The interchange of one Ni atom and one Zr atom in Zr4Ni2N (Fd-3m) (charge: 0) was studied in r2SCAN meta-GGA, where its energy to exchange two nearby atoms equals 0.95 eV.
A pair made of Al replacing Hf and Mg replacing Hf in monoclinic hafnium(IV) oxide was studied in HSE06 hybrid DFT (remark: the host may rearrange around Al_Hf–Mg_Hf(-1)), where its net spin moment (charge -1) equals 0 μB.
Within HSE06 hybrid DFT, Mg replacing Lu in lutetium disilicate (C2/m) (remark: further charges may be stable) is found to have an emission width at 300 K (electron capture at charge 0) of 0.80 eV.
A self-trapped hole (STH) in InAsS3 (Cmc2_1) was studied in r2SCAN+rVV10 (remark: no self-trapped carrier was found), where its trapping energy equals 0.00 eV.
The interchange of one Fe atom and one Se atom in beta-iron monoselenide (P4/nmm) (charge: 0) was studied in r2SCAN+rVV10 (remark: ends as another defect, in which an exchanged atom lies far from the site that it was given), where its energy to exchange two nearby atoms equals 5.45 eV.
A native H interstitial in Na2Li(NH2)3 (P4_2/m) was studied in r2SCAN with HSE06 band edges, where its transition level above valence band (+1/-1) equals 3.21 eV and its transition level below conduction band (+1/-1) equals 0.78 eV.
A native Se interstitial in ordered Mg0.5Zn0.5Se (P-4m2) was studied in HSE06 hybrid DFT (remark: further charges may be stable), where its transition level above valence band (+2/0) equals 0.25 eV, its transition level below conduction band (+2/0) equals 2.69 eV, its transition level above valence band (0/-2) equals 2.92 eV and its transition level below conduction band (0/-2) equals 0.02 eV.
The random-alloy phase of Fe1−xPtx (x = 0.746) (Fm-3m) was studied in r2SCAN meta-GGA, where its formation energy equals -0.2 eV per atom.
A vacant Sb site in BaBiSbO6 (P-31c) was studied in r2SCAN with HSE06 band edges, where its unpaired electrons (charge -5) equals 0.00.
Within r2SCAN meta-GGA, ordered FeSe1.5S0.5 (110) (Pm) (terminated by 2 Se, with 2 Fe beneath and, on the other side, SeS-terminated, with 2 Fe beneath) is found to have a mean surface energy of 0.81 J/m² and a mean tensile surface stress averaged over directions of 0.4 N/m.
Within r2SCAN meta-GGA, the (001) surface of GaAlP2 (I-42d) (ending in half a plane of P over GaAl, from the bulk band edges) is found to have an electron affinity of 4.0 eV.
F on O's site in ErMoO4F (P21/c) (site 4e at 0.31 0.22 0.29, in the growth that favours it most) was studied in r2SCAN with HSE06 band edges (remark: further charges may be stable), where its formation energy with Fermi level in mid gap equals 0.45 eV.
Within r2SCAN+rVV10, HfSnSe4 (P2/m) is found to have a volume of 26 Å³ per atom.
Cu2BeGeS4 (001) (I-42m) (terminated by a half layer of Cu, with 2 S beneath) was studied in r2SCAN meta-GGA, where its tensile surface stress averaged over directions equals -0.6 N/m.
Within r2SCAN meta-GGA, LaRu2Si2 (101) (I4/mmm) (terminated by a half layer of La, with Ru beneath) is found to have a surface energy of 2.2 J/m².
Li on Sr's site in Sr2SnO4 (Cmce) was studied in r2SCAN with HSE06 band edges, where its emission width at 300 K (electron capture at charge 0) equals 0.65 eV.
Within r2SCAN+rVV10 with HSE06 band edges, a vacant Sn site in Cu2MgSnTe4 (I-42m) is found to have a transition level above valence band (+2/+1) of 0.32 eV, a transition level below conduction band (+2/+1) of 0.61 eV, a transition level above valence band (-2/-3) of 0.78 eV and a transition level below conduction band (-2/-3) of 0.15 eV.
A (010)-oriented surface of BaVO2(AsO4) (P2_1/c) (O-terminated, with Ba beneath) was studied in r2SCAN meta-GGA, where its outer atoms move out from slab middle (O) equals -0.23 Å.
Pb replacing Bi in orthorhombic BiSbSe3 (Pnma) was studied in HSE06 hybrid DFT, where its transition level above valence band (+1/-1) equals 0.47 eV and its transition level below conduction band (+1/-1) equals 0.87 eV.
Within r2SCAN meta-GGA, chalcopyrite silver indium disulfide (I-42d) is found to have a formation energy of -0.6 eV per atom.
Within r2SCAN with HSE06 band edges, F replacing O in weberite-type Y3TaO7 (C222_1) (site 8c at 0.18 0.37 0.54) is found to have a transition level above valence band (+1/0) of 3.91 eV and a transition level below conduction band (+1/0) of 1.23 eV.
Within r2SCAN with HSE06 band edges, a Cu interstitial defect in wurtzite boron monophosphide (in the growth that favours it most) is found to have a formation energy with Fermi level at valence band top (charge +1) of 3.57 eV, a formation energy with Fermi level at valence band top (charge 0) of 5.22 eV and a formation energy with Fermi level at valence band top (charge -1) of 7.57 eV.
Mg replacing Al in Sr6YAl(BO3)6 (R-3) was studied in r2SCAN with HSE06 band edges (remark: further charges may be stable), where its transition level above valence band (0/-1) equals 1.43 eV and its transition level below conduction band (0/-1) equals 5.39 eV.
SrLa3MgAlO8 (110) (Amm2) (SrLa3MgAlO8-terminated, with SrLa3MgAlO8 beneath) was studied in r2SCAN meta-GGA, where its filled surface states above valence top equals 0.12 eV and its tensile surface stress averaged over directions equals 0.6 N/m.